{"formula": "YFe2Ge2", "sg": "#139", "xc": "r2SCAN", "Fermi-level density of states [per eV per atom]": 0.32}
{"formula": "KGeTaS5", "sg": "#2", "xc": "r2SCAN", "elastic modulus c44 [GPa]": 10.9, "elastic modulus c55 [GPa]": 17.9, "elastic modulus c66 [GPa]": 12.5, "elastic modulus c14 [GPa]": 2.1, "elastic modulus c15 [GPa]": -5.7, "elastic modulus c16 [GPa]": -2.0}
{"formula": "Cm2Cu2I", "sg": "#187", "xc": "r²SCAN+rVV10", "mean atomic basin volume of curium from Bader analysis [Å³]": 23.7, "mean Cu Bader volume [Å³]": 18.1, "mean I Bader volume [Å³]": 40.8}
{"formula": "Mg2CrTa2O8", "sg": "P-1", "xc": "r²SCAN+U", "B/G": 2.06, "P-wave velocity VP [km s⁻¹]": 5.64, "shear wave velocity [km s⁻¹]": 3.06, "Debye-averaged speed of sound [km s⁻¹]": 3.42, "Debye temperature [K]": 452, "minimum phonon thermal conductivity [W/mK]": 1.3}
{"formula": "CrCoP2", "sg": "#31", "xc": "r2SCAN", "elastic modulus c11 [GPa]": 229, "elastic modulus c12 [GPa]": 75.4, "elastic modulus c13 [GPa]": 100, "elastic modulus c22 [GPa]": 331, "elastic modulus c23 [GPa]": 92.5, "elastic modulus c33 [GPa]": 294}
{"formula": "WMoO4", "sg": "Cmmm", "xc": "r²SCAN+U shifted to the HSE06 gap", "n(0)": 2.68, "high-frequency dielectric constant": 7.21, "refractive index n (λ = 589 nm)": 2.83, "zero-frequency electronic birefringence Δn(0)": 0.555, "double refraction for 589 nm light": 0.555, "E_onset (direct absorption, α = 1/μm) [eV]": 1.33}
{"formula": "K2YGaBr6", "sg": "#146", "xc": "r²SCAN+rVV10", "shortest Y–Br bond length [Å]": 2.78, "shortest Ga–Br bond length [Å]": 3.00, "shortest K–Br bond length [Å]": 3.24}
{"formula": "Mg6InGa6", "sg": "Immm", "xc": "r2SCAN", "interband ε2 at 0.5 eV": 197, "interband ε2 at 0.75 eV": 101, "interband ε2 at 1 eV": 58, "interband ε2 at 1.25 eV": 41, "interband ε2 at 1.5 eV": 27, "interband ε2 at 2 eV": 14}
{"formula": "MnThTe3", "sg": "#63", "xc": "r²SCAN+rVV10", "band center ε_5s − E_VBM of occupied Te states [eV]": -11.25, "electron occupation of the 5p subshell per tellurium atom": 4.6, "band center ε_5p − E_VBM of occupied Te states [eV]": -2.90}
{"formula": "C8H16O5Sn", "sg": "#15", "xc": "r²SCAN+rVV10", "electron occupation of the 2p subshell per carbon atom": 2.9, "band center ε_2p − E_VBM of occupied C states [eV]": -4.07, "electron occupation of the 2p subshell per oxygen atom": 4.7, "band center ε_2p − E_VBM of occupied O states [eV]": -3.86}
{"formula": "BaSeO3", "sg": "Pnma", "xc": "r2SCAN", "energy above hull (E_hull) [meV per atom]": 0.0, "cohesive energy (E_coh) [eV atom⁻¹]": 4.68, "density ρ [g/cc]": 5.02}
{"formula": "Y(SeO4)Cl", "sg": "C2/m", "xc": "r2SCAN", "conduction-band density-of-states effective mass [m_0]": 3.3, "NC (300 K) [per cm³]": 1.5e+20, "energy separation to the next conduction band [eV]": 0.50, "hole effective mass mh* [m_0]": 1.5, "hole DOS effective mass [m_0]": 8.4, "effective valence band density of states (300 K) [per cm³]": 6.1e+20}
{"formula": "ScMoB4", "sg": "Immm", "xc": "r2SCAN", "avg. Im ε_inter for λ from 800 to 2500 nm": 21}
{"formula": "bcc tin", "sg": "#229", "xc": "r2SCAN", "5s-projected local density of states at the Fermi level per eV per tin atom": 0.073, "5p-projected local density of states at the Fermi level per eV per tin atom": 0.46}
{"formula": "Na3RaAs2", "sg": "#71", "xc": "r²SCAN+rVV10", "formation energy per atom [eV atom⁻¹]": -0.73}
{"formula": "akimotoite (magnesium metasilicate)", "sg": "#148", "xc": "r²SCAN shifted to the HSE06 gap", "ordinary-ray index of refraction at a wavelength of 589 nm": 1.71, "refractive index along the c axis at 589 nm": 1.70, "observed": "MgSiO3 (amorphous): refractive index = 1.5802 (at 589 nm, glass); MgSiO3 (clinoenstatite, P21/c): refractive index = 1.66 (at 589 nm)"}
{"formula": "La3GaI3", "sg": "I4132", "xc": "r²SCAN+rVV10", "R at λ = 450 nm [%]": 23, "R at λ = 550 nm [%]": 25, "R at λ = 633 nm [%]": 28, "R at λ = 650 nm [%]": 28}
{"formula": "PbInIO6", "sg": "P312", "xc": "r2SCAN", "iodine electric field gradient (Vzz) [×10²¹ V/m²]": 2.27, "ηQ(I)": 0.00, "magnitude of the I quadrupole coupling constant [MHz]": 37.7, "highest pure quadrupole resonance frequency of iodine [MHz]": 11.3, "oxygen electric field gradient (Vzz) [×10²¹ V/m²]": 14.1, "ηQ(O)": 0.49}
{"formula": "NpSe3", "sg": "#11", "xc": "r²SCAN+rVV10", "ωp [eV]": 0.48, "rms electron group velocity at EF [×10⁵ m/s]": 1.63, "ρλ [×10⁻¹⁶ Ω m²]": 593, "minimum plasma energy ħω_p [eV]": 0.01, "largest intraband plasma frequency [eV]": 0.62, "electrical resistivity times electron mean free path (ρ·λ) for transport along the best axis [×10⁻¹⁶ Ω m²]": 348}
{"formula": "CaPt5Ge2", "sg": "#71", "xc": "r2SCAN", "unscreened intraband plasma energy [eV]": 3.88, "lowest principal unscreened plasma frequency [eV]": 3.17, "lowest volume plasmon energy Ep [eV]": 14.87, "LSPR quality factor −ε′/ε″ (λ = 633 nm)": 0.01, "percentage of solar radiation absorbed by an opaque slab [%]": 42, "light transmittance τv of a 10 nm layer [%]": 21}
{"formula": "C22H36N2O8S2", "sg": "P-1", "xc": "r²SCAN + spin-orbit coupling", "valence-band spin splitting [meV]": 0.00, "k-linear spin-splitting coefficient of the valence band [eV Å]": 0.00, "SOC-induced conduction-band spin splitting [meV]": 0.00, "linear spin-splitting coefficient of the conduction band [eV Å]": 0.00}
{"formula": "CrSbO5", "sg": "#15", "xc": "HSE06", "theoretical minimum vertical gap between the valence and conduction bands [eV]": 2.55, "theoretical SOC-corrected band gap [eV]": 2.38}
{"formula": "Cu2HgO4", "sg": "#141", "xc": "r2SCAN", "average electron effective mass [m_0]": 1.60}
{"formula": "La3Y2Au3", "sg": "#71", "xc": "r2SCAN", "ωp [eV]": 3.43, "rms electron group velocity at EF [×10⁵ m/s]": 3.92, "ρλ [×10⁻¹⁶ Ω m²]": 17.8, "minimum plasma energy ħω_p [eV]": 2.34, "largest intraband plasma frequency [eV]": 3.94, "electrical resistivity times electron mean free path (ρ·λ) for transport along the best axis [×10⁻¹⁶ Ω m²]": 12.8}